{"compound": "Mn4ZnGaN2", "space_group": "#187", "method": "r2SCAN", "bulk modulus [GPa]": 72.6}
{"compound": "gersdorffite (NiAsS)", "space_group": "#198", "method": "r2SCAN", "bulk modulus [GPa]": 111}
{"compound": "Ta2NbMoTe8", "space_group": "#44", "method": "r2SCAN+rVV10", "bulk modulus [GPa]": 24.1}
{"compound": "K2IrBr6", "space_group": "Fm-3m", "method": "r2SCAN+rVV10", "bulk modulus [GPa]": 21.1}
{"compound": "IrMoSe4", "space_group": "#1", "method": "r2SCAN+rVV10", "bulk modulus [GPa]": 35.8}
{"compound": "Cr4GeC2As", "space_group": "#187", "method": "r2SCAN", "bulk modulus [GPa]": 135, "universal elastic anisotropy index": 0.10}